Calculated properties

DFT-r2SCAN gives β-Ga$_{2}$O$_{3}$ (C2/m) with 8.33% V occupancy of the Ga sublattice (N_V = 3.2×10²¹ cm⁻³) (periodic dopant array (neutral), site among 6 O, lattice not relaxed for doping (undoped r2SCAN), Cs point group at the site) (remark: not checked against measurements) a mean nearest-neighbor distance of V of 2.020 Å, a shortest nearest-neighbor distance of V of 1.940 Å, a longest nearest-neighbor distance of V of 2.090 Å, a displacement of V from the lattice site of 0.02 Å, a magnetic moment per dopant of 2 μB and a mean nearest-neighbor distance of the replaced atom in the undoped host of 1.998 Å.